Simulation summary

| compound | symmetry | case | functional | remark | result | expt. |
|---|---|---|---|---|---|---|
| HfZrGe₂Se₈ | C222 | - | r²SCAN | - | V/N 27.5 Å³/atom | - |
| AgPd2Sn | Pmm2 | - | MACE-MPA-0 (machine-learned potential) | without LO-TO splitting | highest optical phonon frequency at Γ 169 1/cm | - |
| ferrous bromide | - | 2D sheet | MS2 | - | WF 5.38 eV | - |
| Ge₃Si | Cm | - | PET-OMat-S (machine-learned potential) | - | bulk modulus B 63 GPa | - |
| Re₃B | Cmcm | -2.25% biaxial strain in the (001) plane, other dimensions held | CHGNet 0.3.0 (machine-learned potential) | - | energy difference ΔE with respect to the unstrained lattice 30.91 meV atom⁻¹; average in-plane stress (tensile positive) -18.65 GPa | - |
| TiGe3O8 | Immm | - | PBEsol | - | direction-averaged hole mass mh (harmonic mean) 1.460 m_0 | - |
| CsYCdSe3 | Cmcm | -1% biaxial strain in the (010) plane | PET-OMAD-S (machine-learned potential) | - | energy difference ΔE with respect to the unstrained lattice 1.357 meV atom⁻¹; average in-plane stress (tensile positive) -0.724 GPa | - |
| Zn₄VGaO₇ | C2/c | - | PBE+U | - | largest local magnetic moment (spin contribution) 1.930 μ_B | - |
| Au2Ag | P63/mmc | - | optB88-vdW | - | theoretical band gap Eg 0.00 eV | - |
| PbSnF4 | C2221 | -2% biaxial strain in the (010) plane | r²SCAN | - | energy difference ΔE with respect to the unstrained lattice 5.683 meV atom⁻¹; average in-plane stress (tensile positive) -2.158 GPa | - |
| LaB₂ | I4/mmm | - | PW91 | without LO-TO splitting | highest optical phonon frequency at Γ 1093 1/cm | - |
| PdPtSi₂ | P2₁/m | -1% uniaxial strain along [010] | PET-OMat-S (machine-learned potential) | - | energy difference ΔE with respect to the unstrained lattice 0.576 meV atom⁻¹; σ (uniaxial, tension positive) -1.190 GPa | - |
| CSi₃ | R3m | - | rSCAN | - | theoretical band gap Eg 0.00 eV | - |
| InGaS₃ | C2/m | - | PBEsol | doubtful: the gap is so narrow that the bands may be inverted | electron band mass 0.08 m_0 | - |
| SnMo3Te8 | Pmm2 | - | rVV10 | - | ρ 6.986 g/cm^3; ⟨dNN⟩ 2.810 angstrom; cell length a 3.658 angstrom; b lattice parameter 14.42 angstrom; c lattice constant 6.432 angstrom; average distance from the Sn site to its 6 nearest neighbors 3.045 angstrom | - |
| anatase titania | - | - | B3LYP | - | theoretical direct band gap 4.237 eV | smallest direct gap 3.5 eV (anatase) |